DFT results

According to PBEsol + Landauer transport, the Σ17 (334)[1-10] symmetric tilt grain boundary in bcc W (remark: the same calculation in r2SCAN missed its lab check) has a resistance–area product (RA) of 1.16 fΩ m², an average reflection probability R of 51.9 % and a G/A (Landauer) of 0.4459 ×10¹⁵ S/m².